Simulation summary

- Cu2TeBr6 in No. 148, 2D form, 2-layer stack: HSE06+D3 m_e* 0.51 mₑ